DFT results

[r2SCAN+U] V3O4 (P-1): net spin moment = 0.00 μ_B/atom
[r2SCAN+rVV10] Zn3Sb2P4 (P-1): net spin moment = 0.00 μ_B/atom
[r²SCAN] Au3YO6 (R-3): net spin moment = 0.00 μ_B/atom
[r²SCAN] Fe4GeSi4 (P4mm): net spin moment = 0.00 μ_B/atom